DFT results

reaction Ti(N(CH3)2)2* → Ti(CH3NCH2)(N(CH3)2)* + H* on Al-terminated γ-TiAl(110); r²SCAN+rVV10//rev-vdW-DF2 (remark: the same calculation in rev-vdW-DF2 missed its lab check; the energy of spin polarization is rev-vdW-DF2's; the barrier may be too low, as DFT didn't follow the whole path; the slab's lower magnetic state isn't used); activation barrier from the adsorbed reactant: 0.56 eV
aqueous reaction with reactants Si(OH)2(NH2)(NHSiH3) and H2O and products SiH3(NH2) and Si(OH)3(NH2), non-ionized species at 1 mol·L⁻¹ in pure water, solvent not modeled explicitly; PBE0-D3(BJ)/SMD//B3LYP-D4 (remark: checked against only a few measurements); Gibbs energy of reaction at 25 °C: -35.5 kJ/mol
cubic diamond (C), beryllium substitutional, spin state with total moment 2 μB for defect charge 0 and 1 μB for defect charge -1; r2SCAN meta-GGA (remark: the spin is unsure); mass-weighted displacement ΔQ between the charge states (0/-1): 0.40 amu^½ Å; largest displacement of an atom between the charge states (0/-1): 0.08 Å
the gas-phase dissociative electron attachment e⁻ + GaCl2(OMe) → GaCl2⁻ + OCH3; r²SCAN-D4//ωB97X-D3(BJ) (remark: not checked against measurements); thermochemical threshold energy at 0 K: 0.46 eV
clean Cu(111) surface, reaction [C2H5O]* + Hf(OtBu)4 → OtBu* + [C2H5O]Hf(OtBu)3 (Hf(OtBu)4 = tetrakis(tert-butoxo)hafnium) at a full inhibitor layer of ethanol (bound by EtOH → C2H5O* + ½ H2; 4.7 per nm²), less one molecule per cell,, surface cell area 1.48 nm²; rev-vdW-DF2//r²SCAN+rVV10 (remark: not checked against measurements; from a constrained structure, not a true saddle); transition-state energy (relative to the separated reactants): 0.55 eV; activation barrier (from the adsorbed state): 1.32 eV
LiRuIn2 (Fm-3m), (111) surface orientation, in-plane transport direction orthogonal to [10-1], no grain boundaries, purely diffuse surface scattering; r²SCAN + a Boltzmann size-effect model (remark: not checked against measurements; its bulk resistivity comes from a calculation that missed its lab check); thin-film resistivity at 295 K (5 nm thick): 19.9 μΩ cm; thin-film resistivity at 295 K (10 nm thick): 15.7 μΩ cm; thin-film resistivity at 295 K (20 nm thick): 13.4 μΩ cm
hydrogen-terminated Si(001)-2×1 surface, in-plane strain +3.0% (positive = tensile), reaction H* + H* → H2(g) (recombinative desorption) at the two atoms of one dimer (Si-H and Si-H), 2.51 nm² supercell; HSE06-D3(BJ)//r²SCAN+rVV10 (remark: r2SCAN+rVV10 missed its lab check on barriers); activation barrier: 2.63 eV; reverse barrier (from the adsorbed products): 0.55 eV
clean Ru(0001) surface, C atom (in C2H6N; bonded to 3 H and N; one of 2 alike) of the adsorbed product of the step SiMe3* → SiMe2* + Me* (earlier: SiMe3(NMe2) dissociates at its bond to NMe2), areal coverage of 0.99 per square nanometer; PBEsol ΔSCF on r²SCAN+rVV10 geometries (remark: its lab check passed, but had no case like this; the product may have lower forms); core-level C 1s binding energy (from the Fermi level, calibrated to one measured line): 285.20 eV
reduced-density amorphous InGaZnO4 (ρ = 5.53 g cm⁻³), In atom (with a share of the trapped electrons; neighbours O at 2.14, 2.14, 2.31 and 2.58 Å; H at 2.31 Å; nearest metal Zn at 2.60 Å; 2.27 Å from the defect) at an O vacancy holding one H (charge -1; as H on metal; the missing O was bonded to 1 In and 2 Ga; nearest metals Ga at 1.6 Å, In at 2.3 Å, Ga at 2.6 Å, Zn at 3.5 Å and Ga at 3.5 Å); LAK ΔSCF on r²SCAN geometries (remark: not checked against measurements; a learned potential made the glass; metals trap two of the electrons, and in HSE06 such forms are almost never as stable as charge +1; includes a lasting rearrangement of the glass; without the cell's charged background, about 0.2 eV higher per unit of positive charge); core-level In 3d binding-energy shift (relative to its element's mean in the defect-free film): -0.43 eV
interstitial H in amorphous In-Ga-Zn oxide (In:Ga:Zn = 2:2:1), 168-atom sample no. 2, Fermi level at the conduction band minimum, against ½H2; r2SCAN meta-GGA (remark: a learned potential made the glass; the activation energy is too high, to judge by measurements); lowest formation energy plus long-range migration barrier (charge +1): 0.01 eV
V_O in amorphous Ga-Zn-O (Ga:Zn = 5:1 at. ratio), 174-atom model no. 6; r²SCAN + transition-state theory (remark: a learned potential made the glass; not checked against measurements); activation energy of the defect's diffusivity (charge +2, 100 to 400 °C): 1.87 eV; log10 of the diffusivity's Arrhenius prefactor in cm²/s (charge +2, 100 to 400 °C): 0.2
scandium-doped ZrO2, antipolar orthorhombic phase (Pbca), 6.25% of cation sites doped, 1.56% of oxygen sites vacant as compensation, epitaxial constraint: polar phase (111), biaxial strain -1%, orientation of lowest energy for this phase, 1 SQS, Zr30Sc2O63; r²SCAN+rVV10 (remark: not checked against measurements); energy relative to the polar Pca21 film: -12.8 meV per formula unit
Al3Sc (Pm-3m), free-standing (111) nanofilm (thickness 1.18 nm), slab of 5 atomic layers, ordered N adlayer (3.5 atoms/nm²) on the top surface, 300 K, transport along [10-1]; r2SCAN meta-GGA (remark: not checked against measurements); ballistic conductance per width: 4.61 G₀/nm; ballistic conductance per cross-sectional area: 0.303 ×10¹⁵ S/m²; ratio to the bulk's ballistic conductance per area: 0.530; ratio to the bulk's conductivity (at the same constant relaxation time): 0.257; ratio to the clean film's ballistic conductance (along the same crystal direction): 0.891
gas-phase reaction [LaEt3]2 → 2 LaEt3; PBE0-D3(BJ) (remark: not checked against measurements); dissociation enthalpy at 298 K: 182.9 kJ/mol; reaction entropy at 298 K and 1 bar: 190 J/(mol K)
Σ57 (774)[1-10] symmetric tilt grain boundary in bcc Nb; r2SCAN meta-GGA; shortest Nb-Nb distance: 2.49 Å
a-SiO2 with 4.1 OH/nm², etch step (*O)3SiF + H2O(g) → (*O)2SiF(OH) + *OH (H2O breaking the Si-O back bond), 1.45 nm² cell, Si site starting with one 1.58 Å bond to F and 1.60, 1.61 and 1.64 Å bonds to O; transition-state theory on HSE06-D3(BJ)//r²SCAN+rVV10 (remark: r2SCAN+rVV10 missed its lab check on barriers; a higher saddle may lie on the way; one patch of a glass that a learned potential made; one site of one small amorphous model; the reference surface relaxed to a lower form; the surface is metastable, as it has a lower form); log10 of the rate of crossing the barrier in s⁻¹ (from the gas at 1 Torr, per free site, 25 °C): -9.8; log10 of the rate of crossing the barrier in s⁻¹ (from the gas at 1 Torr, per free site, 250 °C): -5.1; log10 of the rate of crossing the barrier in s⁻¹ (from the gas at 1 Torr, per free site, 600 °C): -2.4; log10 of the rate constant of crossing the barrier in s⁻¹ (from the adsorbed state, 25 °C): -8.8; log10 of the rate constant of crossing the barrier in s⁻¹ (from the adsorbed state, 250 °C): 0.1; log10 of the rate constant of crossing the barrier in s⁻¹ (from the adsorbed state, 600 °C): 4.7